{"compound": "Ag1 Au1 Cu1 Zn1", "space_group": "I-4m2", "method": "r²SCAN", "states at the Fermi level [per eV per atom]": 0.27}
{"compound": "Ca1 Co1 H6 Rb1", "space_group": "F-43m", "method": "r²SCAN", "energy of formation [eV/atom]": -0.4}
{"compound": "ScHf2CuAu2Zn3", "space_group": "Amm2", "method": "r²SCAN", "elastic constant (C44) [GPa]": 49.1, "elastic constant (C55) [GPa]": 90.1, "elastic constant (C66) [GPa]": 83.3}
{"compound": "Ni1 Si2 Sm1", "space_group": "Cmcm", "method": "r²SCAN", "interband ε2 (3 eV)": 14, "interband ε2 (5 eV)": 9.3}
{"compound": "ordered Cs1.5K0.5NO3", "space_group": "P-3m1", "method": "r²SCAN", "Neel temperature [K]": 11, "mean field temperature [K]": 18, "Curie Weiss temperature [K]": -17, "magnon bandwidth [meV]": 9.2, "fastest magnon speed [km/s]": 4.1, "slowest magnon speed [km/s]": 2.7}
{"compound": "Mn1 Pd9 V2", "space_group": "P4/mmm", "method": "r²SCAN", "mean Bader basin volume (V) [Å³]": 10.1, "mean Bader basin volume (Mn) [Å³]": 11.1, "mean Bader basin volume (Pd) [Å³]": 16.1}
{"compound": "As1 Ga2 Pt3", "space_group": "Cmcm", "method": "r²SCAN", "interband ε2 (0.5 eV)": 103, "interband ε2 (0.75 eV)": 55, "interband ε2 (1 eV)": 37, "interband ε2 (1.25 eV)": 28, "interband ε2 (1.5 eV)": 19, "interband ε2 (2 eV)": 12}
{"compound": "Cl5 Pd1 Zn1", "space_group": "C2/c", "method": "r²SCAN", "energy of formation [eV/atom]": -0.9}